DFT results

Compound & Space group & System & Method & Result \\
\hline
double perovskite Ca2FeSbO6 & - & (001) surface, Ca2O2 termination above 2 O and, on the other side, 2 O termination above FeSb & r2SCAN+U & mean E_surf 1.38 J/m^2; energy of occupied surface states above the valence band maximum 0.25 eV; lowest empty surface level below the bottom of the conduction band 0.44 eV; mean direction-averaged surface stress (tensile positive) 1.4 N/m \\
hexagonal Gd2Zn6Ge3 & P-62m & (11-21) surface, a half layer of Zn termination above 4 Zn and, on the other side, a half layer of Zn termination above Ge & r²SCAN & mean E_surf 1.08 J/m^2; mean direction-averaged surface stress (tensile positive) 1.3 N/m \\
FeB4 & Pnnm & (100) surface, ending in Fe over B and, on the other side, ending in B over 2 B & r²SCAN & mean E_surf 2.36 J/m^2; mean direction-averaged surface stress (tensile positive) 2.7 N/m \\
orthorhombic Ba6Mg7F26 & Immm & (011) surface, BaF2 termination above F, BaF2 and Mg and, on the other side, F termination above Mg & r²SCAN & mean E_surf 0.77 J/m^2; energy of occupied surface states above the valence band maximum 0.57 eV; mean direction-averaged surface stress (tensile positive) -0.3 N/m \\
tetragonal ZnSnBi2 & I-42d & (001) surface, Zn (out of ZnSn) termination above 2 Bi and, on the other side, Sn (out of ZnSn) termination above 2 Bi & r2SCAN+rVV10 & mean E_surf 0.66 J/m^2; mean direction-averaged surface stress (tensile positive) 0.8 N/m \\
Ni7Ge4 & Imm2 & (103) surface, ending in Ge over Ni7Ge3 and, on the other side, ending in Ni7Ge3 over Ge & r²SCAN & mean E_surf 1.45 J/m^2; mean direction-averaged surface stress (tensile positive) 3.2 N/m \\
Er5Mg24 & I-43m & (100) surface, ending in 2 Mg over Er and, on the other side, ending in 4 Mg over 4 Mg and 2 Er & r²SCAN & mean E_surf 0.94 J/m^2; mean direction-averaged surface stress (tensile positive) 0.5 N/m \\
orthorhombic MgZnZrO4 & Imma & (001) surface, Zn termination above 2 O and, on the other side, Zr2O4 termination above Zn & r²SCAN & mean E_surf 1.36 J/m^2; energy of occupied surface states above the valence band maximum 1.28 eV; mean direction-averaged surface stress (tensile positive) 0.1 N/m \\
Th2FeB10 & Pbam & (100) surface, ending in B over Fe and, on the other side, ending in B over B and ThB2 & r²SCAN & mean E_surf 2.71 J/m^2; mean direction-averaged surface stress (tensile positive) 2.0 N/m \\
orthorhombic Y3Ge7 & Cmmm & (001) surface, 5 Ge termination above Y3Ge2 and, on the other side, Y3Ge2 termination above 5 Ge & r²SCAN & mean E_surf 1.12 J/m^2; mean direction-averaged surface stress (tensile positive) 1.3 N/m \\
monoclinic Gd11Y5O24 & C2 & (001) surface, GdO2 termination above O, 2 Y, O, GdO2, GdO3 and GdY and, on the other side, GdO3 termination above 2 Gd & r²SCAN & mean E_surf 1.25 J/m^2; energy of occupied surface states above the valence band maximum 0.33 eV; lowest empty surface level below the bottom of the conduction band 0.59 eV; mean direction-averaged surface stress (tensile positive) 0.3 N/m \\
tetragonal ErPt2Si2 & P4/nmm & (001) surface, Pt termination above 2 Si and, on the other side, Er termination above Si & r²SCAN & mean E_surf 1.92 J/m^2; mean direction-averaged surface stress (tensile positive) 1.2 N/m \\